First-principles data

crystal; case; functional; remark; result
clean Cu(110) surface after uptake of 8.4 F atoms/nm²; reaction HF(g) → F(surface) + 1/2 H2(g), 0.72 nm² surface cell; rev-vdW-DF2//r²SCAN+rVV10; r2SCAN+rVV10 missed its lab check; mean reaction energy (from zero up to this coverage) -0.20 eV
rearranged, initially bare m-HfO₂(001) slab with O replaced at an areal density of 5.7 nm⁻² by 2 Cl per O; reaction O(surface) + Cl2(g) → 2 Cl(surface) + 1/2 O2(g), 1.05 nm² surface cell; HSE06//r²SCAN+rVV10; "not checked against measurements; a rebuilt layer, which a real surface needn't reach"; mean reaction energy (from zero up to this coverage) -0.49 eV
clean Au(100) surface after uptake of 0.7 Br atoms/nm²; reaction 1/2 Br2(g) → Br(surface), 1.34 nm² surface cell; RPBE//r²SCAN+rVV10; r2SCAN+rVV10 missed its lab check; mean reaction energy (from zero up to this coverage) -0.81 eV
clean Ru(0001) surface after uptake of 5.3 N atoms/nm²; reaction NH3(g) → N(surface) + 3/2 H2(g), 0.76 nm² surface cell; rev-vdW-DF2//r²SCAN+rVV10; r2SCAN+rVV10 missed its lab check; mean reaction energy (from zero up to this coverage) -0.09 eV
rearranged model of amorphous Al₂O₃ with OH termination in which bromine replaces 0.9 OH groups per square nanometer; reaction OH(surface) + HBr(g) → Br(surface) + H2O(g), 1.11 nm² surface cell; r²SCAN+rVV10; "not checked against measurements; one patch of a glass that a learned potential made"; mean reaction energy (from zero up to this coverage) -0.38 eV
clean Al(111) surface after uptake of 14.5 Cl atoms/nm²; reaction HCl(g) → Cl(surface) + 1/2 H2(g), 0.83 nm² surface cell; rev-vdW-DF2//r²SCAN+rVV10; "r2SCAN+rVV10 missed its lab check; a rebuilt layer, which a real surface needn't reach"; mean reaction energy (from zero up to this coverage) -1.32 eV
initially bare W(110), after adsorbing 1.2 O per nm²; reaction 1/2 O2(g) → O(surface), 0.85 nm² cell; r²SCAN+rVV10; this method missed its lab check; mean reaction energy (from zero up to this coverage) -4.49 eV
β-Si₃N₄(101̄0) after 2.3 exchange reactions per nm² on the bare surface, each replacing 2 N with 3 O; reaction 2 N(surface) + 3 H2O(g) → 3 O(surface) + 2 NH3(g), 1.32 nm² surface cell; r²SCAN+rVV10; "not checked against measurements; a rebuilt layer, which a real surface needn't reach"; "mean reaction energy (from zero up to this coverage) -7.18 eV; mean reaction energy (from 1.5 per nm² up to this coverage) -6.75 eV"
hydroxylated (010) face of beta-Ga₂O₃, originally bearing 5.8 terminal and 5.8 bridging OH per square nanometer, of which 11.6 per square nanometer are replaced by chlorine; reaction OH(surface) + HCl(g) → Cl(surface) + H2O(g), 1.37 nm² surface cell; r²SCAN+rVV10; "not checked against measurements; a rebuilt layer, which a real surface needn't reach"; "mean reaction energy (from zero up to this coverage) 0.00 eV; mean reaction energy (from 8.7 per nm² up to this coverage) 0.38 eV"
initially unpassivated NiAl(110) with hydrogen adsorbed to an areal density of 8.7 atoms/nm²; reaction 1/2 H2(g) → H(surface), 0.92 nm² surface cell; rev-vdW-DF2//r²SCAN+rVV10; r2SCAN+rVV10 missed its lab check; "mean reaction energy (from zero up to this coverage) -0.23 eV; mean reaction energy (from 4.3 per nm² up to this coverage) -0.17 eV"
initially bare Ge(100), with buckled dimers (p(2×2)), after adsorbing 9.4 O per nm²; reaction O(g) → O(surface), 1.28 nm² cell; rev-vdW-DF2//r²SCAN+rVV10; "r2SCAN+rVV10 missed its lab check on metals; a rebuilt layer, which a real surface needn't reach"; mean reaction energy (from zero up to this coverage) -5.78 eV
initially bare NiSi(010), in the setting Pnma, whose b is the shortest axis, after adsorbing 3.5 Cl per nm²; reaction Cl(g) → Cl(surface), 1.13 nm² cell; rev-vdW-DF2//r²SCAN+rVV10; "not checked against measurements; the starting surface has a lower form"; mean reaction energy (from zero up to this coverage) -3.64 eV
initially unpassivated TiN(100) with chlorine adsorbed to an areal density of 16.8 atoms/nm²; reaction 1/2 Cl2(g) → Cl(surface), 0.71 nm² surface cell; RPBE//r²SCAN+rVV10; "not checked against measurements; a rebuilt layer, which a real surface needn't reach; the slab may be too thin"; "mean reaction energy (from zero up to this coverage) -1.26 eV; mean reaction energy (from 11.2 per nm² up to this coverage) -1.03 eV"
hydroxylated wurtzite ZnO(0001), with 5.6 bridging OH per nm², after replacing 0.9 OH per nm² by Cl; reaction OH(surface) + 1/2 Cl2(g) → Cl(surface) + 1/2 O2(g) + 1/2 H2(g), 1.08 nm² cell; rev-vdW-DF2//r²SCAN+rVV10; "not checked against measurements; a rebuilt layer, which a real surface needn't reach; the polar slab has an unscreened field"; mean reaction energy (from zero up to this coverage) 0.44 eV
anatase TiO₂(001) bearing 4.7 terminal OH groups per nm², after uptake of 0.8 HCl per nm²; reaction HCl(g) → HCl(surface, split or whole), 1.28 nm² surface cell; rev-vdW-DF2//r²SCAN+rVV10; "not checked against measurements; a rebuilt layer, which a real surface needn't reach"; mean reaction energy (from zero up to this coverage) -0.86 eV
initially bare (101̄0)-oriented AlN after a surface uptake of 3.2 × 10¹⁴ HCl/cm²; reaction HCl(g) → HCl(surface, split or whole), 0.93 nm² surface cell; rev-vdW-DF2//r²SCAN+rVV10; not checked against measurements; "mean reaction energy (from zero up to this coverage) -3.30 eV; mean reaction energy (from 2.2 per nm² up to this coverage) -3.00 eV"
F-substituted monolayer MoS₂ with 8.6 S atoms per nm² replaced; reaction S(surface) + 1/2 F2(g) → F(surface) + 1/2 S2(g), 1.40 nm² surface cell; r²SCAN+rVV10; "not checked against measurements; a rebuilt layer, which a real surface needn't reach"; mean reaction energy (from zero up to this coverage) -0.65 eV
H-terminated Si(110) (one H per top Si atom) with 1.6 H per nm² additionally adsorbed; reaction 1/2 H2(g) → H(surface), 1.25 nm² surface cell; rev-vdW-DF2//r²SCAN+rVV10; "r2SCAN+rVV10 missed its lab check on metals; a rebuilt layer, which a real surface needn't reach"; mean reaction energy (from zero up to this coverage) 0.21 eV
initially unpassivated RuAl(110) with sulfur adsorbed to an areal density of 16.0 atoms/nm²; reaction H2S(g) → S(surface) + H2(g), 1.00 nm² surface cell; r²SCAN+rVV10; "this method missed its lab check; a rebuilt layer, which a real surface needn't reach; r2SCAN+rVV10's magnetism here may be an artefact"; mean reaction energy (from zero up to this coverage) -1.27 eV
clean Ir(111) surface after uptake of 5.2 F atoms/nm²; reaction F(g) → F(surface), 0.76 nm² surface cell; RPBE//r²SCAN+rVV10; r2SCAN+rVV10 missed its lab check; mean reaction energy (from zero up to this coverage) -3.10 eV
initially bare (100)-oriented MgO after a surface uptake of 2.8 × 10¹⁴ HBr/cm²; reaction HBr(g) → HBr(surface, split or whole), 1.41 nm² surface cell; RPA@PBEsol//r²SCAN+rVV10; "not checked against measurements; a rebuilt layer, which a real surface needn't reach"; mean reaction energy (from zero up to this coverage) -1.26 eV
clean Mo(100) surface after uptake of 15.2 Cl atoms/nm²; reaction HCl(g) → Cl(surface) + 1/2 H2(g), 0.79 nm² surface cell; r²SCAN+rVV10; "this method missed its lab check; a rebuilt layer, which a real surface needn't reach; r2SCAN+rVV10's magnetism here may be an artefact"; mean reaction energy (from zero up to this coverage) -1.43 eV
surface obtained from the bare (111) face of bixbyite-structured In₂O₃ by exchanging 1.7 O per nm² for 2 Br apiece; reaction O(surface) + 2 HBr(g) → 2 Br(surface) + H2O(g), 1.78 nm² surface cell; HSE06//r²SCAN+rVV10; not checked against measurements; "mean reaction energy (from zero up to this coverage) -3.04 eV; mean reaction energy (from 0.6 per nm² up to this coverage) -2.91 eV"
hydroxylated m-ZrO₂(1̄11) (4.5 bridging OH nm⁻²) after exchange of 0.8 OH nm⁻² for Br; reaction OH(surface) + 1/2 Br2(g) → Br(surface) + 1/2 O2(g) + 1/2 H2(g), 1.33 nm² surface cell; rev-vdW-DF2//r²SCAN+rVV10; not checked against measurements; mean reaction energy (from zero up to this coverage) 1.32 eV